formula  symmetry  system  method  remark  result
SrCaMgPSb  No. 36  -  HSE06  -  Debye temperature from elastic wave velocities 300.6 K
SrSnV<sub>2</sub>O<sub>8</sub>  No. 164  -  r2SCAN+D3(BJ)-ATM  -  computed band gap 3.66 eV
KCuO  No. 139  (001) plane strained biaxially by +3%  PBEsol  -  E(ε) − E(0) 7.812 meV per atom; average in-plane normal stress (+ tensile, − compressive) 2.003 GPa
PtPd  Pmmn  -  PET-OMAD-S (machine-learned potential)  without LO-TO splitting  highest-frequency Γ mode without LO–TO splitting 217 cm-1
Ba<sub>3</sub>Fe<sub>2</sub>PbSe<sub>9</sub>  No. 164  -  LDA  doubtful: it includes the strain energy of another functional's geometry  E<sub>form</sub> -0.83 eV/atom
AuCu4  I4/mmm  -  PBEsol  -  min. optical phonon freq. at Γ (imag. as negative) 107.6 cm-1
Ag<sub>2</sub>Au<sub>2</sub>Al  No. 12  -  PBEsol  -  mean nearest-neighbour (NN) distance of gold for a coordination number of 12 2.865 Å; mean nearest-neighbour (NN) distance of silver for a coordination number of 12 2.857 Å
Rb<sub>2</sub>H<sub>2</sub>Te  No. 15  (100) plane strained biaxially by -0.8%  DD-RSH-CAM  -  computed band gap 4.87 eV
Sr<sub>2</sub>ScSbO<sub>6</sub>  No. 87  (110) plane strained biaxially by +1.6%  HSE06  -  computed direct band gap 5.438 eV
FePt<sub>4</sub>  No. 87  -  EAM (force field)  -  volume 14.1 Å3/atom
Li2BaTe2  P-3m1  -  PET-OMat-S+D3(BJ) (machine-learned potential)  -  stiffness matrix element C44 20.67 GPa; Voigt-Reuss-Hill Poisson ratio ν<sub>VRH</sub> 0.253; aggregate compressional wave velocity V<sub>P</sub> 3.425 km s⁻¹; shear sound speed (polycrystalline) 1.971 km s⁻¹; Debye temperature from elastic wave velocities 209.8 K
Cu<sub>4</sub>SnAs<sub>10</sub>  No. 160  -  r2SCAN  -  E<sub>form</sub> 0.00 eV/atom
Mn<sub>2</sub>NiPt<sub>9</sub>  No. 164  (0001) plane strained biaxially by +1.6%  v2-sregTM  -  D(E) averaged from about 0.4 eV below to about 0.4 eV above E<sub>F</sub> 0.929 states/eV per atom; DOS spin polarization near E<sub>F</sub> -4.98 %; maximum local spin moment 3.773 μB
CoPd<sub>3</sub>  No. 123  (001) plane strained biaxially by -1%  MEAM (force field)  -  min. optical phonon freq. at Γ (imag. as negative) 102.2 cm-1
PtCuPSe<sub>2</sub>  No. 36  -  WC  -  D(E) averaged from about 0.2 eV below to about 0.2 eV above E<sub>F</sub> 0.149 states/eV per atom
B19 TiNi  Pmma  -  PBEsol  doubtful: it relaxed to a cell whose proportions differ from the given one's by over 8%  min. optical phonon freq. at Γ (imag. as negative) 114.3 cm-1